First-principles data

We ran PBEsol on HSE06 geometries on a complex of Cl incorporated on the O sublattice and a vacancy on the O sublattice in monoclinic zirconium dioxide in P2$_1$/c, no. 14 (charge 0, spin 1/2, on the O site with 3 Zr at a mean 2.09 Å and the O site with 3 Zr at a mean 2.09 Å, about C1 symmetry, nucleus: Zr with 7 O at 2.06 to 2.25 Å, 3.36 Å from the atom with the most spin) (remark: not checked against measurements) and found that its C$_Q$(⁹¹Zr) is -27.8 MHz.